Computed values

According to rev-vdW-DF2//r²SCAN+rVV10, the etch step CH3Cl(g) → CH3 (on 1 N) + Cl (on 1 Si) (CH3Cl breaking its C-Cl bond) on bare (0001) surface of β-Si3N4 (lateral cell area of 1.50 nm²) (remark: not checked against measurements; the surface is metastable, as it has a lower form) has an activation barrier relative to the adsorbed state of 0.90 eV, an E_TS − E_separated reactants of -0.12 eV and an energy barrier for the back reaction of 2.43 eV.

According to ωB97M-V//r²SCAN+rVV10, the reaction SiH3* → SiH* + H2(g) (elimination from an adsorbed fragment; the group's H leaves with one of its own H atoms) at two bonded surface atoms (Si-SiH3 and Si-H) on H-covered Si(110) surface, apart from the reacting sites (1.25 nm² slab cell) (remark: not checked against measurements; the saddle covers only part of the step) has a barrier height of 2.19 eV and an overall activation energy, largest rise from any state to a later one, with desorption included of 2.25 eV.

At the r²SCAN+rVV10 level, the etch step (*O)2SiF2 + H(g) → (*O)SiF2• + *OH (H• breaking the Si-O back bond, from the O side; once the site has reacted with 1 HF) on amorphous SiO2 with 4.1 OH per nm² (at a site with one Si that starts bonded to F at 1.57, F at 1.58, O at 1.60 and O at 1.61 Å, whose 1.61 Å bond breaks, 1.45 nm² cell) (remark: this method missed its lab check on barriers; a lower path may exist; one patch of a glass that a learned potential made; one site of one small amorphous model; semilocal DFT tends to lower or remove radicals' barriers; the surface is metastable, as it has a lower form) shows an activation barrier relative to the adsorbed reactants of 1.39 eV, an energy of the transition state with respect to the infinitely separated reactants of 1.35 eV, an energy barrier for the reverse reaction of 1.00 eV and an overall barrier height (largest energy of any state relative to any preceding state) of 1.39 eV.

At the ωB97M-V//r²SCAN+rVV10 level, the reaction HfCl4 → HfCl3* + Cl* on hexagonal La2O3(0001) surface with a hydroxyl density of 10.0 OH/nm² (lateral cell area: 1.20 nm²) (remark: r2SCAN+rVV10 missed its lab check on barriers; includes a rearrangement of the surface; other bonds change too; the slab has a lower form; the surface has many forms, and lower ones may exist) shows an activation energy from the adsorbed state of 0.75 eV.